First-principles data

SevenNet-l3i5 (machine-learned potential) run on FeRh3Al2 (space group P4/mmm), -1.5% uniaxial strain along [100] finished: lowest q = 0 optical phonon frequency ν_opt (minus sign if imaginary) = 87.75 cm⁻¹
r2SCAN+rVV10 run on Ge5SnS5Te (space group P3m1), -3.6% biaxial strain in the (0001) plane (remark: doubtful: it relaxed to a cell whose proportions differ from the given one's by over 8%) finished: lowest q = 0 optical phonon frequency ν_opt (minus sign if imaginary) = 13.63 cm⁻¹
rVV10 run on Sn3VS7Te (space group P3m1) finished: lowest q = 0 optical phonon frequency ν_opt (minus sign if imaginary) = 18.26 cm⁻¹
SevenNet-l3i5+D3(BJ) (machine-learned potential) run on Sr4CdS5 (space group I4/mmm) finished: lowest q = 0 optical phonon frequency ν_opt (minus sign if imaginary) = -78.89 cm⁻¹
MEAM (force field) run on D022 VPt3, +2% biaxial strain in the (100) plane finished: lowest q = 0 optical phonon frequency ν_opt (minus sign if imaginary) = 121.8 cm⁻¹
DFT-r2SCAN run on C2Si3Ge5 (space group R3m) finished: lowest q = 0 optical phonon frequency ν_opt (minus sign if imaginary) = 65.32 cm⁻¹
PET-OMat-S (machine-learned potential) run on Hg3SSe2 (space group P3m1) finished: lowest q = 0 optical phonon frequency ν_opt (minus sign if imaginary) = 17.14 cm⁻¹
HSE06+D3(BJ) run on Nb2S (space group P4/nmm), +3% uniaxial strain along [110] finished: lowest q = 0 optical phonon frequency ν_opt (minus sign if imaginary) = -65.84 cm⁻¹
PET-OMat-S (machine-learned potential) run on Zr2AuAl2 (space group P4/mbm) finished: lowest q = 0 optical phonon frequency ν_opt (minus sign if imaginary) = 44.04 cm⁻¹
SOGGA run on Ti2B (space group R-3m) finished: lowest q = 0 optical phonon frequency ν_opt (minus sign if imaginary) = 261.3 cm⁻¹
DFT-HSE06 run on La4Zn2O (space group I4/mmm) finished: lowest q = 0 optical phonon frequency ν_opt (minus sign if imaginary) = 59.77 cm⁻¹
DFT-PBEsol run on ScPd2Cu (space group P4/mmm) finished: lowest q = 0 optical phonon frequency ν_opt (minus sign if imaginary) = 143.7 cm⁻¹, phonon-limited basal-plane resistivity at 300 K = 18.23 μΩ cm, phonon-limited electrical resistivity ρc at 300 K = 12.43 μΩ cm, λ = 0.097, mean free path le of conduction electrons at 300 K = 47.15 nm
DFT-PBEsol run on kesterite Cu2ZnGeS4 (space group I-4), +3% biaxial strain in the (100) plane finished: lowest q = 0 optical phonon frequency ν_opt (minus sign if imaginary) = 82.28 cm⁻¹
PET-OMat-S (machine-learned potential) run on CaMgAl (space group P-62m) finished: lowest q = 0 optical phonon frequency ν_opt (minus sign if imaginary) = 114.6 cm⁻¹
DFT-HSE06 run on GaAlB3N5 (space group R3m), at 10 GPa finished: lowest q = 0 optical phonon frequency ν_opt (minus sign if imaginary) = 125.9 cm⁻¹
MACE-MPA-0+D3(BJ) (machine-learned potential) run on K2Ca2PAs (space group P4mm) finished: lowest q = 0 optical phonon frequency ν_opt (minus sign if imaginary) = 61.06 cm⁻¹
DFT-r2SCAN run on Ta2CrFe (space group Fm-3m), +1% biaxial strain in the (001) plane finished: lowest q = 0 optical phonon frequency ν_opt (minus sign if imaginary) = 166.3 cm⁻¹
DFT-r2SCAN run on VMnAl2 (space group F-43m), -1% uniaxial strain along [110] finished: lowest q = 0 optical phonon frequency ν_opt (minus sign if imaginary) = 212.4 cm⁻¹
DFT-PBEsol run on Cu2Co (space group P-3m1) finished: lowest q = 0 optical phonon frequency ν_opt (minus sign if imaginary) = 104.3 cm⁻¹
DFT-HSE06 run on Ba3SrAg4Se6 (space group Cm), -0.5% biaxial strain in the (100) plane finished: lowest q = 0 optical phonon frequency ν_opt (minus sign if imaginary) = 37.79 cm⁻¹
DFT-r2SCAN run on K2CoO2F (space group P-3m1) finished: lowest q = 0 optical phonon frequency ν_opt (minus sign if imaginary) = 112.6 cm⁻¹
DFT (LDA) run on CsGeSbI6 (space group P312), at 4 GPa finished: lowest q = 0 optical phonon frequency ν_opt (minus sign if imaginary) = -34.39 cm⁻¹
r2SCAN+D4 run on Rb3TeO3F3 (space group R3), on the lattice of Cs3TeO3F3 finished: lowest q = 0 optical phonon frequency ν_opt (minus sign if imaginary) = 54.19 cm⁻¹, mean clamped-ion dielectric constant = 2.264, directionally averaged long-wavelength refractive index = 1.505, ne − no = -0.015
DFT-r2SCAN run on PdPt2Sb2 (space group R-3m), +2% uniaxial strain along [1-100] finished: lowest q = 0 optical phonon frequency ν_opt (minus sign if imaginary) = 62.36 cm⁻¹